Computed values

- SiGe2P4 (P21/m): DFT (PBEsol) ΔHf 0.19 eV per atom